{"formula": "H_i near the Al2O3/GaAs(001) interface with As termination", "case": "Al2O3/GaAs(001) interface 2, lower As-terminated GaAs face, 1.0 Å away on the GaAs side, coordinated by 1 As (q = +1) or 1 As (q = -1)", "xc": "TASK", "remark": "one site in one model; the same calculation in HSE06 missed its lab check", "trap energy ET − EV for the +1/-1 transition, with respect to the GaAs valence band [eV]": 0.60}